Simulation summary

tetragonal MgLaSn6 (P4/mmm, No. 123), V_La^×, supercell size: 32 atoms; r²SCAN; density of states within about 0.4 eV of the Fermi level: 0.442 states/eV per atom
monoclinic La2Pd4P3 (C2, No. 5), P_Pd^× (4-fold site), supercell size: 36 atoms; HSE; density of states within about 0.4 eV of the Fermi level: 0.205 states/eV per atom
Ti3AlC (C2/m), Sb substituting for Ti, 1 in 21; SG4; density of states within about 0.4 eV of the Fermi level: 0.725 states/eV per atom
PdZn3 (C2/m), neutral Zn vacancy (site 3 of 3), 32-atom cell; WC; density of states within about 0.4 eV of the Fermi level: 0.306 states/eV per atom
kotulskite (PdTe) (P63/mmc); MS1; density of states within about 0.4 eV of the Fermi level: 0.497 states/eV per atom
orthorhombic PdCuSn4 (Fmmm, No. 69), Cd_Cu, 1 in every 4 substituted; DFT-LDA; density of states within about 0.4 eV of the Fermi level: 0.405 states/eV per atom
B11 TiAu, Ru_Ti, 1 in every 16 substituted; HSE; density of states within about 0.4 eV of the Fermi level: 0.430 states/eV per atom
tetragonal Y2MnPt3Si4 (P-4m2, No. 115); r2SCAN+rVV10; density of states within about 0.4 eV of the Fermi level: 0.482 states/eV per atom